Calculated properties

According to r²SCAN, AsBi$_2$ClSe (space group I$\bar{4}$m2, #119) (at 2 GPa) (remark: doubtful: the average over energy may be far from the value at the Fermi level itself, and can even change the other way) has a density of states within about 0.2 eV of the Fermi level of 0.060 states/eV per atom.

At the PBEsol level, CoIrMgSn (space group F$\bar{4}$3m, #216) (-3% biaxial strain in the (110) plane) shows a density of states within about 0.2 eV of the Fermi level of 0.440 states/eV per atom, a mean Fermi velocity of 3.971 10⁵ m/s, a spin polarisation near the Fermi level of 33.28 %, a largest spin moment on one atom of 0.313 μB, an energy relative to the unstrained cell of 27.49 meV/atom and a mean in-plane stress, positive in tension of -10.71 GPa.

According to r²SCAN, F$_6$HgK$_2$ (space group Fm$\bar{3}$m, #225) has a density of states within about 0.2 eV of the Fermi level of 0.855 states/eV per atom.

At the PBEsol+SOC level, CaFe2Si2 (space group I4/mmm) shows a density of states within about 0.2 eV of the Fermi level of 0.856 states/eV per atom, a largest spin moment on one atom of 0.732 μB and a largest orbital moment on one atom, in size of 0.020 μB.